DFT results

Q: What does HSE06 hybrid DFT give for In on Al's site near the interface of amorphous Al2O3 on amorphous InGaZn4O7 (2.1 Å into the amorphous Al2O3 from interface 1, at a site bonded to 4 O) (remark: one site in one model; shallow levels aren't counted)?
A: The q for E_VBM ≤ EF ≤ E_CBM in a-InGaZn4O7 is 0.00 e.